Simulation summary

Formula; Case; Functional; Remark; H(298 K) − ΣH(free reactants, 298 K) [kJ mol⁻¹]
Al(CH3)2Cl···CH3SH precursor complex on the gas-phase protolysis pathway to Al(CH3S)(CH3)Cl + CH4; spin singlet; PW6B95-D3(BJ)//ωB97X-D3(BJ); not checked against measurements; -70.2
product-complex minimum on the gas-phase potential energy surface for the protolysis TaH2(CH3O)3 + H2 → TaH3(CH3O)2 + CH3OH; spin singlet; PBE0-D3(BJ)//ωB97X-D3(BJ); not checked against measurements; 78.2
reactant complex of the gas-phase oxygen transfer RuH2(PF3)3 + N2O → RuH2(O)(PF3)3 + N2; spin singlet; PBE0-D3(BJ)//ωB97X-D3(BJ); not checked against measurements; -75.7
product-complex minimum on the gas-phase potential energy surface for the protolysis HfH2F2 + H2 → HfH3F + HF; spin singlet; PBE0-D3(BJ)//ωB97X-D3(BJ); not checked against measurements; 201.3
product complex of the gas-phase ligand exchange GeH4 + Al(N(CH3)2)3 → GeH3N(CH3)2 + AlH(N(CH3)2)2; spin singlet; PBE0-D3(BJ)//ωB97X-D3(BJ); not checked against measurements; -27.8
product complex of Mo(N(CH3)2)4 + HCOOH → Mo(N(CH3)2)3(HCOO) + HN(CH3)2 (gas-phase protolysis); spin singlet; ωB97M-V//ωB97X-D3(BJ); not checked against measurements; -116.7
Al(CH3)(NH2)2···NH3 precursor complex on the gas-phase protolysis pathway to Al(NH2)3 + CH4; spin singlet; PBE0-D3(BJ)//ωB97X-D3(BJ); not checked against measurements; -79.2
an intermediate of the gas-phase protolysis Ti(N(CH3)2)2Cl2 + N2H4 → Ti(N(CH3)2)2(NH2NH)Cl + HCl; singlet, whose only reacting bonds are the old H-N and the new Ti-N; r2SCAN-D4//ωB97X-D3(BJ); not checked against measurements; -11.3
reactant complex of the gas-phase ligand exchange Ir(CH2CHCHCH2)Cp + AlCl3 → Ir(CH2CHCHCH2)Cl + AlCpCl2; spin singlet; PW6B95-D3(BJ)//ωB97X-D3(BJ); not checked against measurements; -137.1
reactant complex of the gas-phase abstraction ScCp2Cl + SiH3 → ScCp2 + SiH3Cl; 2S+1 = 2; ωB97M-V//ωB97X-D3(BJ); not checked against measurements; -38.8
gas-phase Zn(C2H5)2 + Si2Cl6 silylation product complex before separation into Zn(SiCl3)(C2H5) and SiCl3CH2CH3; spin singlet; r2SCAN-D4//ωB97X-D3(BJ); not checked against measurements; -102.2
reactant complex of the gas-phase ligand exchange YCp3 + AlH3 → YHCp2 + AlH2Cp; spin singlet; r2SCAN-D4//ωB97X-D3(BJ); not checked against measurements; -57.6
reactant complex of the gas-phase silylation Co(acac)2 + SiHCl3 → Co(SiCl3)(acac) + Hacac; "quartet; Hacac: acetylacetone (enol), acac: acetylacetonate"; PW6B95-D3(BJ)//ωB97X-D3(BJ); not checked against measurements; -27.4
reactant complex of the gas-phase ligand exchange SiH2(CH3)(N(CH3)2) + AlH3 → SiH3N(CH3)2 + AlH2(CH3); spin singlet; ωB97M-V//ωB97X-D3(BJ); not checked against measurements; -120.6
product complex of the gas-phase abstraction Mo((CH3)3CN)2Cl2 + CH3 → Mo((CH3)3CN)2Cl + CH3Cl; 2S+1 = 2; PW6B95-D3(BJ)//ωB97X-D3(BJ); not checked against measurements; 14.3
product complex for the gas-phase ligand-exchange reaction SiBr4 + AlI3 → SiBr3I + AlBrI2; spin singlet; PBE0-D3(BJ)//ωB97X-D3(BJ); not checked against measurements; -36.7
product complex for the gas-phase ligand-exchange reaction Mo(CH3)3Cl2 + Al(CH3)3 → Mo(CH3)4Cl + Al(CH3)2Cl; 2S+1 = 2; r2SCAN-D4//ωB97X-D3(BJ); not checked against measurements; -85.8
pre-reaction complex of the gas-phase protonolysis MoOCl3 + (CH3)2NNH2 → MoO(CH3N(CH3)NH)Cl2 + HCl; 2S+1 = 2; r2SCAN-D4//ωB97X-D3(BJ); not checked against measurements; -129.4
product complex of the gas-phase abstraction Cu(iPr-amd) + O → Cu(CH3CH(CH2)NC(CH3)NCH(CH3)CH3) + OH; "triplet; iPr-amd: N,N'-diisopropylacetamidinate"; r2SCAN-D4//ωB97X-D3(BJ); not checked against measurements; -354.0
reactant complex of the gas-phase abstraction Ru(C2H5)Cp(CO)2 + F → Ru(CH3CH)Cp(CO)2 + HF; 2S+1 = 2; PBE0-D3(BJ)//ωB97X-D3(BJ); not checked against measurements; -155.4
reactant complex of the gas-phase protolysis ScCp2Cl + N2H4 → Sc(NH2NH)CpCl + CpH; spin singlet; ωB97M-V//ωB97X-D3(BJ); not checked against measurements; -105.5
product-complex minimum on the gas-phase potential energy surface for the protolysis WH3Br2 + H2 → WH4Br + HBr; 2S+1 = 2; PW6B95-D3(BJ)//ωB97X-D3(BJ); "not checked against measurements; strong spin-orbit coupling is left out"; 112.3
reactant complex of the gas-phase abstraction Rh(MeCp)(chd) + O → Rh(cyclo[CH2CHCHCHCHCH])(MeCp) + OH; "triplet; chd: 1,3-cyclohexadiene"; PW6B95-D3(BJ)//ωB97X-D3(BJ); not checked against measurements; -176.1
reactant complex of the gas-phase oxidative addition Ru(PhEt) + PH3 → RuH(PhEt)(PH2); "triplet; PhEt: ethylbenzene"; r2SCAN-D4//ωB97X-D3(BJ) (ωB97X-V for some structures); not checked against measurements; -172.8
intermediate minimum on the potential energy surface for the gas-phase ligand exchange MoBr4 + Al(CH3)3 → Mo(CH3)Br3 + Al(CH3)2Br; triplet state, old and new bonds both present; PW6B95-D3(BJ)//ωB97X-D3(BJ) (ωB97X-V for some structures); not checked against measurements; -80.8
an intermediate of the gas-phase oxidative addition Ru(dmbd)(CO)2 + PH3 → RuH(dmbd)(PH2)(CO)2; "singlet, with both the old and the new bonds; dmbd: 2,3-dimethylbutadiene"; PBE0-D3(BJ)//ωB97X-D3(BJ); not checked against measurements; -78.4
prereaction complex for the ligand exchange RhCl3(g) + SiH2I2(g) → RhCl2I(g) + SiH2ClI(g); spin singlet; PW6B95-D3(BJ)//ωB97X-D3(BJ); "not checked against measurements; a ground state's spin is unsure"; -99.5
prereaction complex for the ligand exchange HfF4(g) + SiH(CH3)3(g) → HfHF3(g) + SiF(CH3)3(g); spin singlet; ωB97M-V//ωB97X-D3(BJ); not checked against measurements; -33.0
the reactant complex of the gas-phase ligand exchange Mo(C2H5)Cl3 + Zn(C2H5)2 → Mo(C2H5)2Cl2 + Zn(C2H5)Cl; triplet; PW6B95-D3(BJ)//ωB97X-D3(BJ) (ωB97X-V for some structures); not checked against measurements; -36.9
the reactant complex of the gas-phase protolysis W(CH3)6 + HCOOH → W(HCOO)(CH3)5 + CH4; singlet; r2SCAN-D4//ωB97X-D3(BJ); not checked against measurements; -15.7
reactant complex of the gas-phase abstraction Cu(Me-amd) + Cl → Cu(CH3NC(CH3)NCH2) + HCl; "doublet; Me-amd: N,N'-dimethylacetamidinate"; ωB97M-V//ωB97X-D3(BJ); not checked against measurements; -320.2
the reactant complex of the gas-phase insertion SiH2Cl2 + GeH2 → GeH3SiHCl2; singlet; r2SCAN-D4//ωB97X-D3(BJ); not checked against measurements; -42.5